formula & case & functional & remark & result \\
\hline
t-Hf$_{0.5}$Zr$_{0.5}$O$_2$ (112) slab in vacuum (P42/nmc, 3 cation layers) & Miller indices refer to a 3.6 × 3.6 × 5.2 Å cell, alternating Hf and Zr planes, clean surfaces, symmetry-constrained & r2SCAN+rVV10 & not checked against measurements; keeps its phase only while its symmetry is held & ECoN in cation layer 1 from the surface (mean of both sides) 4.8; ECoN in cation layer 2 from the surface (mean of both sides) 4.7 \\
perovskite SrTiO3 with 1 La for Sr and 1 Al for Ti in 4 formula units & lowest arrangement found, (111) film clamped to the lattice of SrRuO3, space group P1, pseudocubic axes a ≤ b ≤ c & PBEsol & not checked against measurements; functionals disagree on how polar it is; for one orientation of the dopants; the cell is polar, so this may be a frozen ferroelectric's response; omits the quantum motion that keeps real SrTiO3 non-polar; includes local shifts around the defects & ionic contribution to the polarization based on formal charges 5.3 μC cm⁻² \\
amorphous Ga-Zn mixed oxide with a molar Ga-to-Zn ratio of 1:5 & O atom (bonded to 1 Ga and 2 Zn; 2.34 Å from the defect) at an O vacancy holding two H (charge +2; as one H on metal and a hydroxyl; the missing O was bonded to 2 Ga and 1 Zn; nearest metals Ga at 1.4 Å, Zn at 1.9 Å, Ga at 2.3 Å, Zn at 3.6 Å and Zn at 3.6 Å) & r²SCAN & not checked against measurements; a learned potential made the glass; includes a lasting rearrangement of the glass; without the cell's charged background, about 0.2 eV higher per unit of positive charge; with the core hole its sign may differ & initial-state contribution to the O 1s binding energy shift from the average over O atoms in the defect-free film -0.22 eV; initial-state O 1s core-level binding energy shift relative to the same atom in the defect-free structure -0.02 eV \\
the aqueous equilibrium [TaO(OH)3(H2O)2] + HCO3⁻ + H⁺ ⇌ [Ta(HCO3)(OH)4(H2O)] + H2O & ligand, in any protonation state: carbonate & ωB97M-V/SMD//B3LYP-D4 with 12 explicit outer waters plus a DLPNO-CCSD(T) correction found without them & not checked against measurements, and ωB97M-V/SMD's mean absolute error on binding constants is 1.8 log units & log K at 25 °C 3.0 \\
AlN(0001), with OH on three in four of the top Al atoms and H2O on the rest & band of the O-H stretch of hydrogen-bonded OH2 bonded to Al (the 5th highest in wavenumber of 6 such; one mode per cell), 1.0 nm² cell & PBEsol & the slab has an unscreened polarization field & band position (harmonic approximation) 2317 cm^-1 \\
H-precovered GaN(0001), reaction site excepted & reaction CH3* + H* → CH4(g) (recombinative desorption) at two neighbouring top atoms (In-CH3 and Ga-H), H-covered to 0.75 monolayer, 1.05 nm² periodic surface cell & r2SCAN+rVV10 & this method missed its lab check on barriers & energy barrier 2.59 eV; reverse activation energy from the adsorbed products 1.65 eV \\
amorphous SiO$_2$ with 4.1×10¹⁴ OH/cm² & reaction O-H* + Ta(NMe2)5 → O-Ta(NMe2)4* + HNMe2 (Ta(NMe2)5 = pentakis(dimethylamido)tantalum) at a full inhibitor layer of acetic acid (bound by AcOH + OH* → C2H3O2* + H2O; 3.4 per nm²), in-plane cell area 1.45 nm², pressure of the gas 10 Pa & transition-state theory on HSE06-D3(BJ)//r2SCAN+rVV10 & not checked against measurements; one patch of a glass that a learned potential made; the slab has a lower form; with estimated vibrations & Arrhenius activation energy E$_a$ with the adsorbed state as initial state, T = 250 °C 1.69 eV; log10 of the first-order rate constant for reaction of the adsorbed species, in s⁻¹, at 250 °C -3.1; log10 of the reactive sticking coefficient at 250 °C -20.0 \\
hfac* → CF$_3$C(O)CC(CF$_3$)O* + H* on the Cu(111) surface & hfac: hexafluoroacetylacetonate & RPBE//rev-vdW-DF2 & not checked against measurements & surface reaction energy ΔE, each adsorbate in its own cell 0.62 eV \\
atomic H on the Al-terminated γ-TiAl(110) surface & indices of the four-atom cell, 1.5 H atoms/nm², most stable site & r2SCAN+rVV10 on rescaled rev-vdW-DF2 geometries & the same calculation in rev-vdW-DF2 missed its lab check on pure metals; the slab may have a lower magnetic state & ΔE_H = E(H*) − E(*) − ½ E(H$_2$, gas) -0.59 eV \\
ZrO$_2$ in the polar orthorhombic Pca2_1 structure with Gd replacing 6.25% and Ce replacing 3.12% of the cations, charge-balanced by vacancies on 1.56% of the O sites & unstressed, one Zr$_{29}$Gd$_2$CeO$_{63}$ SQS, uniform polarization inversion, SA-type oxygen displacement across the cation planes, Pbcm structure on the path & r²SCAN & not checked against measurements & energy barrier for polarization reversal 139.3 meV per formula unit; energy difference between the reversed and initial states at fixed dopant positions 16.5 meV per formula unit; P$_s$ along c (ΔP/2) 69.4 μC cm⁻² \\
Si$_{0.5}$Ge$_{0.5}$(100)-(2×1), with one Cl on each dimer atom & etch step (*Si)SiCl3 → *SiCl + SiCl2(g) (SiCl2 leaving; once the site has reacted with 2 HCl), periodic surface cell, 1.22 nm² in area & HSE06-D3(BJ)//r2SCAN+rVV10 & r2SCAN+rVV10 missed its lab check on barriers; includes the strain of a crowded layer; one random arrangement of the alloy & reaction barrier 1.63 eV; reverse activation energy from the adsorbed products 0.51 eV \\
MoCp(CO)(NO) adsorbed on Mo(110) precovered with 11.4 O per nm² & slab area 1.75 × 10⁻¹⁴ cm² per cell & r2SCAN+rVV10//rev-vdW-DF2 & the same calculation in rev-vdW-DF2 missed its lab check on clean surfaces; the layer rearranges into a higher form than its reference, and a lower one may exist; the layer has a lower arrangement that the search missed & energy of formation from Mo(s), CH$_4$(g), H$_2$O(g), NH$_3$(g) and H$_2$(g) 7.37 eV; shift in adsorption energy vs. the clean surface (positive if weaker) 1.74 eV \\